DFT results

At the r²SCAN level, Y4CoCuS2 [Amm2] (-1.5% biaxial strain in the (001) plane) shows a d$_{max}$ from Cu to its first coordination shell of 2.465 Å and a strain perpendicular to the (001) plane of 1.106 %.
At the r²SCAN level, CoCu4Al7 [Cmm2] (at 16 GPa) shows a d$_{max}$ from Cu to its first coordination shell of 2.509 Å and a change in cell volume of -9.784 %.
According to r²SCAN, Cu$_2$ZnSi$_2$ [C2/m] (-2% equibiaxial strain in (001)) has a d$_{max}$ from Cu to its first coordination shell of 2.662 Å and a strain perpendicular to the (001) plane of 2.837 %.
At the r²SCAN level, orthorhombic SrCuO$_2$ (-3.6% strain applied along the [001] axis) shows a d$_{max}$ from Cu to its first coordination shell of 1.928 Å and a mean ε$_{trans}$ of 0.985 %.